First-principles data

At the RPBE level, Cu diffusion along the Σ5 (210)[001] symmetric tilt grain boundary in fcc Rh (remark: the same calculation in r2SCAN missed its lab check) shows a segregation energy relative to the most stable site in bulk Rh (negative = favourable) of -0.19 eV.
At the r2SCAN level, diffusive transport of magnesium along the Rh(111)/TiN(111) coincidence interface (TiN terminated by N) (16:13 surface unit cells, twist angle 13.9°, in-plane strain in TiN of -0.4% and -0.4%) (remark: this method missed its lab check; an idealized interface) shows a segregation energy relative to the most stable site in bulk Rh (negative = favourable) of -1.13 eV.
According to RPBE, interphase-boundary diffusion of Sb along coincidence-matched Rh(111)/Al-terminated α-Al2O3(0001) (3:1 surface unit cells, twist angle 30°, in-plane strain in Al2O3 of -2.2% and -2.2%) (remark: the same calculation in r2SCAN missed its lab check; an idealized interface; the cell's two interfaces act on each other across the thin layer) has a segregation energy relative to the most stable site in bulk Rh (negative = favourable) of -0.94 eV.